Relaxed structures from a DFT study of these cases:
- a 2-atom Ti cluster on W(110), with half a layer of O in threefold hollows (2×1)
- a single Ti adatom on W(110), with half a layer of O in threefold hollows (2×1)
- a 3-atom Ti cluster on W(110), with half a layer of O in threefold hollows (2×1)

They can include metastable forms and reference structures, such as a clean host or a free molecule. Learned potentials proposed many of the starting structures, and made any amorphous part.

A slab (O8TiW64), relaxed in r2SCAN+rVV10 with the first 32 atoms held:
73
Lattice="10.9511 0 0 -3.6504 10.3248 0 0 0 26.4" pbc="T T F"
W 0.913 1.291 2
W 3.65 1.291 2
W 6.388 1.291 2
W 9.126 1.291 2
W 0 3.872 2
W 2.738 3.872 2
W 5.476 3.872 2
W 8.213 3.872 2
W -0.913 6.453 2
W 1.825 6.453 2
W 4.563 6.453 2
W 7.301 6.453 2
W -1.825 9.034 2
W 0.913 9.034 2
W 3.65 9.034 2
W 6.388 9.034 2
W 0 0 4.235
W 2.738 0 4.235
W 5.476 0 4.235
W 8.213 0 4.235
W -0.913 2.581 4.235
W 1.825 2.581 4.235
W 4.563 2.581 4.235
W 7.301 2.581 4.235
W -1.825 5.162 4.235
W 0.913 5.162 4.235
W 3.65 5.162 4.235
W 6.388 5.162 4.235
W -2.738 7.744 4.235
W 0 7.744 4.235
W 2.738 7.744 4.235
W 5.476 7.744 4.235
W 7.295 6.474 6.446
W 0.902 1.293 6.492
W 3.635 1.284 6.456
W 6.359 1.309 6.507
W 9.097 1.306 6.467
W -0.005 3.881 6.494
W 2.734 3.872 6.459
W 5.455 3.88 6.497
W 8.193 3.884 6.462
W -0.911 6.457 6.5
W 1.822 6.457 6.466
W 4.562 6.479 6.484
W -1.831 9.037 6.497
W 0.899 9.034 6.463
W 3.639 9.047 6.499
W 6.37 9.056 6.454
W 6.444 5.168 8.634
W 5.389 0.066 8.663
W 10.85 0.073 8.659
W 1.824 2.52 8.692
W 7.296 2.604 8.748
W 9.913 2.67 8.656
W 0.954 5.124 8.718
W 3.609 5.192 8.686
W 9.047 5.231 8.683
W 0.037 7.699 8.722
W 5.489 7.731 8.697
W 2.652 7.801 8.664
W 8.128 7.838 8.653
W -0.894 10.268 8.706
W 4.575 10.31 8.716
W 4.427 2.63 8.766
O 1.334 0.876 9.849
O 0.426 3.452 9.841
O 6.82 0.932 9.855
O -0.472 6.048 9.869
O -1.391 8.624 9.86
O 4.085 8.657 9.854
O 5.129 6.107 9.993
O 4.809 2.577 10.708
Ti 5.143 4.307 10.817

A slab (O8TiW64), relaxed in r2SCAN+rVV10 with the first 32 atoms held:
73
Lattice="10.9511 0 0 -3.6504 10.3248 0 0 0 26.4" pbc="T T F"
W 0.913 1.291 2
W 3.65 1.291 2
W 6.388 1.291 2
W 9.126 1.291 2
W 0 3.872 2
W 2.738 3.872 2
W 5.476 3.872 2
W 8.213 3.872 2
W -0.913 6.453 2
W 1.825 6.453 2
W 4.563 6.453 2
W 7.301 6.453 2
W -1.825 9.034 2
W 0.913 9.034 2
W 3.65 9.034 2
W 6.388 9.034 2
W 0 0 4.235
W 2.738 0 4.235
W 5.476 0 4.235
W 8.213 0 4.235
W -0.913 2.581 4.235
W 1.825 2.581 4.235
W 4.563 2.581 4.235
W 7.301 2.581 4.235
W -1.825 5.162 4.235
W 0.913 5.162 4.235
W 3.65 5.162 4.235
W 6.388 5.162 4.235
W -2.738 7.744 4.235
W 0 7.744 4.235
W 2.738 7.744 4.235
W 5.476 7.744 4.235
W 3.651 1.317 6.432
W 2.728 3.893 6.44
W 0.909 1.309 6.48
W 6.39 1.292 6.503
W 9.121 1.293 6.468
W -0.009 3.88 6.49
W 5.474 3.878 6.494
W 8.198 3.873 6.461
W 7.284 6.449 6.46
W -0.935 6.47 6.52
W 1.794 6.475 6.475
W 4.552 6.459 6.497
W -1.845 9.029 6.501
W 0.886 9.042 6.478
W 3.64 9.042 6.504
W 6.375 9.038 6.459
W 2.803 0.057 8.595
W 4.486 2.688 8.64
W 10.914 0.018 8.694
W 5.395 0.053 8.691
W 7.334 2.534 8.723
W 1.849 2.588 8.678
W 9.95 2.632 8.656
W 0.936 5.125 8.697
W 6.409 5.116 8.714
W 3.564 5.239 8.66
W 9.033 5.201 8.651
W 5.484 7.692 8.708
W 2.588 7.831 8.674
W 8.098 7.827 8.727
W 4.602 10.284 8.722
W -0.07 7.719 8.85
O 0.445 3.473 9.839
O 4.072 8.616 9.847
O 6.827 0.89 9.873
O 5.915 3.469 9.862
O -0.452 5.951 9.857
O 4.976 6.044 9.86
O 1.449 0.982 9.965
O -1.786 7.803 10.453
Ti -1.889 9.553 10.76

A slab (O8TiW64), relaxed in RPBE with the first 32 atoms held:
73
Lattice="10.9511 0 0 -3.6504 10.3248 0 0 0 26.4" pbc="T T F"
W 0.913 1.291 2
W 3.65 1.291 2
W 6.388 1.291 2
W 9.126 1.291 2
W 0 3.872 2
W 2.738 3.872 2
W 5.476 3.872 2
W 8.213 3.872 2
W -0.913 6.453 2
W 1.825 6.453 2
W 4.563 6.453 2
W 7.301 6.453 2
W -1.825 9.034 2
W 0.913 9.034 2
W 3.65 9.034 2
W 6.388 9.034 2
W 0 0 4.235
W 2.738 0 4.235
W 5.476 0 4.235
W 8.213 0 4.235
W -0.913 2.581 4.235
W 1.825 2.581 4.235
W 4.563 2.581 4.235
W 7.301 2.581 4.235
W -1.825 5.162 4.235
W 0.913 5.162 4.235
W 3.65 5.162 4.235
W 6.388 5.162 4.235
W -2.738 7.744 4.235
W 0 7.744 4.235
W 2.738 7.744 4.235
W 5.476 7.744 4.235
W 0.903 1.292 6.538
W 3.636 1.288 6.505
W 9.097 1.307 6.51
W -0.004 3.879 6.543
W 2.735 3.872 6.508
W 5.455 3.881 6.543
W 8.192 3.885 6.505
W -0.911 6.456 6.547
W 1.821 6.459 6.51
W 4.56 6.477 6.53
W 7.292 6.473 6.492
W -1.832 9.035 6.544
W 0.898 9.035 6.507
W 3.639 9.046 6.547
W 6.369 9.056 6.499
W 6.359 1.308 6.556
W 5.383 0.068 8.745
W 10.844 0.078 8.743
W 9.912 2.673 8.741
W 6.435 5.169 8.721
W 2.65 7.805 8.748
W 8.126 7.841 8.739
W 1.81 2.528 8.777
W 7.288 2.617 8.828
W 0.947 5.132 8.805
W 3.606 5.195 8.771
W 9.043 5.237 8.766
W 0.027 7.706 8.808
W 5.48 7.735 8.785
W -0.907 10.275 8.791
W 4.561 10.321 8.803
W 4.423 2.632 8.877
O 1.33 0.881 9.975
O 6.815 0.948 9.983
O 0.421 3.46 9.97
O -0.475 6.052 9.995
O -1.393 8.629 9.989
O 4.084 8.663 9.982
O 5.141 6.107 10.132
O 4.684 2.571 10.869
Ti 5.134 4.289 10.955

A slab (O8TiW64), relaxed in PBEsol with the first 32 atoms held:
73
Lattice="10.9511 0 0 -3.6504 10.3248 0 0 0 26.4" pbc="T T F"
W 0.913 1.291 2
W 3.65 1.291 2
W 6.388 1.291 2
W 9.126 1.291 2
W 0 3.872 2
W 2.738 3.872 2
W 5.476 3.872 2
W 8.213 3.872 2
W -0.913 6.453 2
W 1.825 6.453 2
W 4.563 6.453 2
W 7.301 6.453 2
W -1.825 9.034 2
W 0.913 9.034 2
W 3.65 9.034 2
W 6.388 9.034 2
W 0 0 4.235
W 2.738 0 4.235
W 5.476 0 4.235
W 8.213 0 4.235
W -0.913 2.581 4.235
W 1.825 2.581 4.235
W 4.563 2.581 4.235
W 7.301 2.581 4.235
W -1.825 5.162 4.235
W 0.913 5.162 4.235
W 3.65 5.162 4.235
W 6.388 5.162 4.235
W -2.738 7.744 4.235
W 0 7.744 4.235
W 2.738 7.744 4.235
W 5.476 7.744 4.235
W 3.635 1.285 6.445
W 2.734 3.872 6.449
W 7.296 6.476 6.433
W 6.37 9.057 6.444
W 0.901 1.293 6.478
W 6.358 1.31 6.494
W 9.097 1.308 6.456
W -0.006 3.881 6.481
W 5.453 3.881 6.483
W 8.192 3.885 6.45
W -0.912 6.458 6.485
W 1.822 6.458 6.454
W 4.56 6.479 6.47
W -1.833 9.038 6.482
W 0.898 9.034 6.451
W 3.637 9.047 6.485
W 5.389 0.071 8.638
W 10.851 0.082 8.639
W 9.915 2.679 8.637
W 6.44 5.175 8.604
W 2.654 7.807 8.642
W 8.131 7.846 8.632
W 1.816 2.526 8.668
W 4.429 2.633 8.744
W 7.287 2.611 8.723
W 0.947 5.129 8.69
W 3.611 5.195 8.665
W 9.049 5.239 8.659
W 0.028 7.704 8.695
W 5.48 7.734 8.672
W -0.904 10.272 8.68
W 4.564 10.316 8.689
O 1.339 0.879 9.828
O 6.822 0.936 9.832
O 0.431 3.46 9.821
O -0.465 6.05 9.844
O -1.383 8.627 9.84
O 4.091 8.662 9.83
O 5.136 6.101 9.964
O 4.797 2.586 10.684
Ti 5.162 4.305 10.785

A slab (O8Ti2W64), relaxed in r2SCAN+rVV10 with the first 32 atoms held:
74
Lattice="10.9511 0 0 -3.6504 10.3248 0 0 0 26.4" pbc="T T F"
W 0.913 1.291 2
W 3.65 1.291 2
W 6.388 1.291 2
W 9.126 1.291 2
W 0 3.872 2
W 2.738 3.872 2
W 5.476 3.872 2
W 8.213 3.872 2
W -0.913 6.453 2
W 1.825 6.453 2
W 4.563 6.453 2
W 7.301 6.453 2
W -1.825 9.034 2
W 0.913 9.034 2
W 3.65 9.034 2
W 6.388 9.034 2
W 0 0 4.235
W 2.738 0 4.235
W 5.476 0 4.235
W 8.213 0 4.235
W -0.913 2.581 4.235
W 1.825 2.581 4.235
W 4.563 2.581 4.235
W 7.301 2.581 4.235
W -1.825 5.162 4.235
W 0.913 5.162 4.235
W 3.65 5.162 4.235
W 6.388 5.162 4.235
W -2.738 7.744 4.235
W 0 7.744 4.235
W 2.738 7.744 4.235
W 5.476 7.744 4.235
W 8.206 3.9 6.446
W 0.916 1.296 6.503
W 3.644 1.288 6.456
W 6.377 1.308 6.459
W 9.121 1.306 6.452
W 0.003 3.871 6.497
W 2.732 3.866 6.463
W 5.463 3.893 6.487
W 1.817 6.441 6.458
W -0.919 6.455 6.497
W 4.532 6.472 6.503
W 7.27 6.471 6.465
W -1.829 9.04 6.497
W 0.922 9.018 6.464
W 3.64 9.04 6.479
W 6.363 9.056 6.472
W 7.366 2.627 8.576
W 5.474 0.032 8.657
W 8.204 0.053 8.712
W 10.852 0.077 8.683
W 1.884 2.526 8.724
W 4.532 2.618 8.661
W 9.968 2.638 8.675
W 0.938 5.087 8.708
W 3.583 5.206 8.663
W 6.395 5.163 8.725
W 9.029 5.251 8.663
W 0.006 7.668 8.69
W 5.449 7.79 8.717
W 8.098 7.821 8.662
W -0.873 10.27 8.71
W 2.612 7.774 8.787
O -1.399 8.603 9.834
O 1.364 0.87 9.859
O 0.446 3.45 9.865
O -0.473 6.026 9.854
O 4.991 6.115 9.864
O 6.008 3.402 10.019
O 2.722 7.665 10.735
Ti 6.265 1.544 10.751
Ti 3.546 9.251 10.96
O 6.685 0.326 12.026

A slab (O8Ti2W64), relaxed in r2SCAN+rVV10 with the first 32 atoms held:
74
Lattice="10.9511 0 0 -3.6504 10.3248 0 0 0 26.4" pbc="T T F"
W 0.913 1.291 2
W 3.65 1.291 2
W 6.388 1.291 2
W 9.126 1.291 2
W 0 3.872 2
W 2.738 3.872 2
W 5.476 3.872 2
W 8.213 3.872 2
W -0.913 6.453 2
W 1.825 6.453 2
W 4.563 6.453 2
W 7.301 6.453 2
W -1.825 9.034 2
W 0.913 9.034 2
W 3.65 9.034 2
W 6.388 9.034 2
W 0 0 4.235
W 2.738 0 4.235
W 5.476 0 4.235
W 8.213 0 4.235
W -0.913 2.581 4.235
W 1.825 2.581 4.235
W 4.563 2.581 4.235
W 7.301 2.581 4.235
W -1.825 5.162 4.235
W 0.913 5.162 4.235
W 3.65 5.162 4.235
W 6.388 5.162 4.235
W -2.738 7.744 4.235
W 0 7.744 4.235
W 2.738 7.744 4.235
W 5.476 7.744 4.235
W 3.639 1.298 6.446
W 0.912 1.295 6.469
W 6.415 1.312 6.47
W 9.112 1.293 6.46
W -0.012 3.876 6.501
W 2.725 3.879 6.473
W 5.481 3.885 6.496
W 8.211 3.882 6.464
W -0.916 6.444 6.488
W 1.811 6.462 6.479
W 4.551 6.46 6.505
W 7.292 6.458 6.482
W -1.824 9.033 6.484
W 0.883 9.022 6.45
W 3.643 9.037 6.498
W 6.361 9.047 6.461
W 10.907 0.006 8.57
W 5.38 0.081 8.594
W 1.892 2.546 8.638
W 7.372 2.578 8.64
W 8.091 7.799 8.604
W -0.889 2.604 8.659
W 4.512 2.664 8.651
W 6.411 5.089 8.736
W 0.955 5.165 8.722
W 3.592 5.257 8.667
W 9.053 5.257 8.677
W 0.005 7.718 8.719
W 5.476 7.704 8.722
W 2.621 7.873 8.739
W -0.992 10.309 8.724
W 8.209 0.006 8.806
O 0.522 3.478 9.835
O -0.503 6.017 9.892
O 5.022 6.041 9.881
O 4.142 8.608 9.924
O 5.96 3.301 10.077
O -0.813 8.913 10.31
O 7.928 1.298 10.394
Ti 6.135 1.431 10.796
Ti 0.923 9.383 10.817
O 5.285 0.299 11.95

A slab (O8Ti2W64), relaxed in RPBE with the first 32 atoms held:
74
Lattice="10.9511 0 0 -3.6504 10.3248 0 0 0 26.4" pbc="T T F"
W 0.913 1.291 2
W 3.65 1.291 2
W 6.388 1.291 2
W 9.126 1.291 2
W 0 3.872 2
W 2.738 3.872 2
W 5.476 3.872 2
W 8.213 3.872 2
W -0.913 6.453 2
W 1.825 6.453 2
W 4.563 6.453 2
W 7.301 6.453 2
W -1.825 9.034 2
W 0.913 9.034 2
W 3.65 9.034 2
W 6.388 9.034 2
W 0 0 4.235
W 2.738 0 4.235
W 5.476 0 4.235
W 8.213 0 4.235
W -0.913 2.581 4.235
W 1.825 2.581 4.235
W 4.563 2.581 4.235
W 7.301 2.581 4.235
W -1.825 5.162 4.235
W 0.913 5.162 4.235
W 3.65 5.162 4.235
W 6.388 5.162 4.235
W -2.738 7.744 4.235
W 0 7.744 4.235
W 2.738 7.744 4.235
W 5.476 7.744 4.235
W 3.642 1.288 6.502
W 6.374 1.305 6.506
W 9.119 1.305 6.499
W 0.003 3.87 6.545
W 2.731 3.867 6.508
W 5.461 3.891 6.53
W 8.204 3.899 6.49
W 1.815 6.445 6.506
W -0.919 6.454 6.543
W 7.27 6.471 6.509
W -1.829 9.039 6.546
W 0.923 9.02 6.513
W 3.638 9.04 6.528
W 6.363 9.057 6.517
W 0.916 1.296 6.553
W 4.532 6.471 6.552
W 5.467 0.034 8.746
W 4.533 2.614 8.749
W 7.359 2.631 8.661
W 3.58 5.208 8.741
W 9.026 5.256 8.746
W 8.094 7.826 8.748
W 8.193 0.058 8.809
W 10.846 0.081 8.771
W 1.877 2.532 8.81
W 9.966 2.647 8.761
W 0.928 5.095 8.795
W 6.383 5.176 8.81
W -0.008 7.675 8.776
W 5.438 7.805 8.801
W -0.882 10.276 8.799
W 2.61 7.773 8.899
O 1.363 0.876 9.987
O 0.446 3.454 9.993
O -0.478 6.029 9.981
O 4.994 6.121 9.993
O -1.405 8.608 9.964
O 6.015 3.399 10.154
Ti 6.284 1.529 10.881
O 2.678 7.675 10.871
Ti 3.589 9.227 11.108
O 6.712 0.311 12.184

A slab (O8Ti2W64), relaxed in PBEsol with the first 32 atoms held:
74
Lattice="10.9511 0 0 -3.6504 10.3248 0 0 0 26.4" pbc="T T F"
W 0.913 1.291 2
W 3.65 1.291 2
W 6.388 1.291 2
W 9.126 1.291 2
W 0 3.872 2
W 2.738 3.872 2
W 5.476 3.872 2
W 8.213 3.872 2
W -0.913 6.453 2
W 1.825 6.453 2
W 4.563 6.453 2
W 7.301 6.453 2
W -1.825 9.034 2
W 0.913 9.034 2
W 3.65 9.034 2
W 6.388 9.034 2
W 0 0 4.235
W 2.738 0 4.235
W 5.476 0 4.235
W 8.213 0 4.235
W -0.913 2.581 4.235
W 1.825 2.581 4.235
W 4.563 2.581 4.235
W 7.301 2.581 4.235
W -1.825 5.162 4.235
W 0.913 5.162 4.235
W 3.65 5.162 4.235
W 6.388 5.162 4.235
W -2.738 7.744 4.235
W 0 7.744 4.235
W 2.738 7.744 4.235
W 5.476 7.744 4.235
W 3.643 1.289 6.446
W 6.373 1.309 6.445
W 9.122 1.306 6.442
W 8.207 3.902 6.434
W 1.814 6.442 6.447
W 0.916 1.297 6.49
W 0.002 3.871 6.484
W 2.731 3.867 6.452
W 5.461 3.893 6.472
W -0.921 6.455 6.482
W 4.531 6.473 6.49
W 7.269 6.471 6.456
W -1.83 9.039 6.485
W 0.924 9.019 6.455
W 3.64 9.04 6.468
W 6.363 9.056 6.461
W 7.366 2.627 8.55
W 5.476 0.033 8.635
W 4.534 2.619 8.641
W 3.584 5.213 8.636
W 9.033 5.259 8.641
W 8.099 7.828 8.645
W 8.197 0.056 8.684
W 10.851 0.082 8.661
W 1.876 2.528 8.697
W 9.973 2.648 8.653
W 0.93 5.092 8.685
W 6.383 5.164 8.699
W -0.004 7.671 8.665
W 5.439 7.797 8.691
W -0.88 10.273 8.686
W 2.613 7.773 8.772
O 1.37 0.873 9.836
O 0.455 3.452 9.843
O -0.468 6.027 9.835
O 4.998 6.115 9.841
O -1.394 8.608 9.815
O 6.021 3.399 9.985
Ti 6.282 1.535 10.709
O 2.728 7.681 10.709
Ti 3.576 9.258 10.92
O 6.707 0.323 11.985

A slab (O8Ti3W64), relaxed in r2SCAN+rVV10 with the first 32 atoms held:
75
Lattice="10.9511 0 0 -3.6504 10.3248 0 0 0 26.4" pbc="T T F"
W 0.913 1.291 2
W 3.65 1.291 2
W 6.388 1.291 2
W 9.126 1.291 2
W 0 3.872 2
W 2.738 3.872 2
W 5.476 3.872 2
W 8.213 3.872 2
W -0.913 6.453 2
W 1.825 6.453 2
W 4.563 6.453 2
W 7.301 6.453 2
W -1.825 9.034 2
W 0.913 9.034 2
W 3.65 9.034 2
W 6.388 9.034 2
W 0 0 4.235
W 2.738 0 4.235
W 5.476 0 4.235
W 8.213 0 4.235
W -0.913 2.581 4.235
W 1.825 2.581 4.235
W 4.563 2.581 4.235
W 7.301 2.581 4.235
W -1.825 5.162 4.235
W 0.913 5.162 4.235
W 3.65 5.162 4.235
W 6.388 5.162 4.235
W -2.738 7.744 4.235
W 0 7.744 4.235
W 2.738 7.744 4.235
W 5.476 7.744 4.235
W 9.161 1.317 6.415
W 1.841 6.418 6.45
W 3.654 9.023 6.446
W 0.932 1.274 6.499
W 3.667 1.284 6.465
W 6.398 1.312 6.463
W 0.01 3.866 6.499
W 2.744 3.851 6.474
W 5.456 3.898 6.497
W 8.202 3.886 6.478
W -0.925 6.43 6.458
W 4.566 6.459 6.516
W 7.275 6.488 6.495
W -1.829 9.036 6.506
W 0.907 9.034 6.471
W 6.391 9.029 6.469
W 8.293 0.074 8.513
W 7.346 2.571 8.625
W 9.071 5.192 8.624
W 0.015 7.676 8.596
W 2.745 7.733 8.647
W 8.152 7.746 8.637
W 0.005 0.008 8.709
W 5.535 0.037 8.708
W 1.918 2.453 8.663
W 4.571 2.55 8.688
W 9.989 2.61 8.7
W 0.888 5.143 8.673
W 6.391 5.163 8.709
W 3.533 5.126 8.825
W -0.813 10.244 8.754
W 5.485 7.77 8.87
O 5.975 3.503 9.847
O -0.518 4.269 9.845
O 0.458 1.653 9.852
O -0.659 8.87 10.281
O 3.57 5.029 10.747
Ti 3.897 9.552 10.682
Ti 1.164 8.619 10.896
O 2.105 10.229 10.862
O 4.981 7.984 10.998
Ti 3.511 6.803 11.124
O 2.08 7.513 12.048

A slab (O8Ti3W64), relaxed in RPBE with the first 32 atoms held:
75
Lattice="10.9511 0 0 -3.6504 10.3248 0 0 0 26.4" pbc="T T F"
W 0.913 1.291 2
W 3.65 1.291 2
W 6.388 1.291 2
W 9.126 1.291 2
W 0 3.872 2
W 2.738 3.872 2
W 5.476 3.872 2
W 8.213 3.872 2
W -0.913 6.453 2
W 1.825 6.453 2
W 4.563 6.453 2
W 7.301 6.453 2
W -1.825 9.034 2
W 0.913 9.034 2
W 3.65 9.034 2
W 6.388 9.034 2
W 0 0 4.235
W 2.738 0 4.235
W 5.476 0 4.235
W 8.213 0 4.235
W -0.913 2.581 4.235
W 1.825 2.581 4.235
W 4.563 2.581 4.235
W 7.301 2.581 4.235
W -1.825 5.162 4.235
W 0.913 5.162 4.235
W 3.65 5.162 4.235
W 6.388 5.162 4.235
W -2.738 7.744 4.235
W 0 7.744 4.235
W 2.738 7.744 4.235
W 5.476 7.744 4.235
W 3.667 1.284 6.512
W 6.396 1.307 6.506
W 9.158 1.315 6.457
W 0.01 3.867 6.545
W 2.746 3.857 6.524
W 5.457 3.896 6.546
W 8.206 3.883 6.52
W -0.922 6.433 6.499
W 1.843 6.423 6.502
W 7.274 6.484 6.536
W -1.827 9.034 6.549
W 0.908 9.035 6.522
W 3.652 9.022 6.495
W 6.39 9.027 6.511
W 0.933 1.275 6.55
W 4.563 6.461 6.569
W 8.296 0.067 8.593
W 1.918 2.454 8.749
W 7.351 2.569 8.705
W 9.069 5.193 8.702
W 0.012 7.682 8.691
W 8.15 7.739 8.714
W 5.541 0.035 8.802
W 4.573 2.552 8.77
W 10.001 2.608 8.79
W 0.885 5.136 8.757
W 6.384 5.165 8.791
W 2.74 7.737 8.758
W -0.817 10.238 8.848
W -3.64 10.321 8.79
W 3.536 5.131 8.943
W 5.481 7.766 8.966
O 0.462 1.637 9.984
O 5.995 3.492 9.972
O -0.531 4.281 9.973
O -0.673 8.869 10.422
Ti 3.916 9.569 10.816
O 3.547 5.006 10.885
Ti 1.162 8.635 11.046
O 2.115 10.262 11.011
O 4.997 7.985 11.159
Ti 3.504 6.796 11.281
O 2.047 7.488 12.215

A slab (O8Ti3W64), relaxed in PBEsol with the first 32 atoms held:
75
Lattice="10.9511 0 0 -3.6504 10.3248 0 0 0 26.4" pbc="T T F"
W 0.913 1.291 2
W 3.65 1.291 2
W 6.388 1.291 2
W 9.126 1.291 2
W 0 3.872 2
W 2.738 3.872 2
W 5.476 3.872 2
W 8.213 3.872 2
W -0.913 6.453 2
W 1.825 6.453 2
W 4.563 6.453 2
W 7.301 6.453 2
W -1.825 9.034 2
W 0.913 9.034 2
W 3.65 9.034 2
W 6.388 9.034 2
W 0 0 4.235
W 2.738 0 4.235
W 5.476 0 4.235
W 8.213 0 4.235
W -0.913 2.581 4.235
W 1.825 2.581 4.235
W 4.563 2.581 4.235
W 7.301 2.581 4.235
W -1.825 5.162 4.235
W 0.913 5.162 4.235
W 3.65 5.162 4.235
W 6.388 5.162 4.235
W -2.738 7.744 4.235
W 0 7.744 4.235
W 2.738 7.744 4.235
W 5.476 7.744 4.235
W 6.398 1.312 6.45
W 9.162 1.32 6.402
W -0.926 6.429 6.443
W 1.84 6.418 6.439
W 3.654 9.026 6.433
W 0.934 1.272 6.488
W 3.667 1.282 6.455
W 0.011 3.866 6.484
W 2.743 3.85 6.463
W 5.455 3.896 6.483
W 8.202 3.886 6.463
W 4.566 6.461 6.505
W 7.273 6.486 6.481
W -1.827 9.032 6.496
W 0.908 9.035 6.46
W 6.392 9.028 6.458
W 8.302 0.076 8.488
W 1.916 2.445 8.645
W 7.345 2.576 8.601
W 0.886 5.133 8.649
W 9.07 5.193 8.596
W 0.016 7.67 8.578
W 2.746 7.735 8.62
W 8.149 7.742 8.613
W 0.022 0.005 8.684
W 5.544 0.037 8.689
W 4.575 2.555 8.663
W 9.996 2.611 8.672
W 6.382 5.166 8.679
W -0.812 10.239 8.729
W 3.537 5.127 8.799
W 5.485 7.772 8.846
O 0.44 1.659 9.828
O 5.988 3.497 9.822
O -0.531 4.274 9.818
O -0.637 8.864 10.245
Ti 3.901 9.541 10.643
O 3.572 5.032 10.714
O 2.119 10.232 10.821
Ti 1.186 8.616 10.861
O 4.992 7.983 10.952
Ti 3.513 6.811 11.081
O 2.089 7.51 12.016
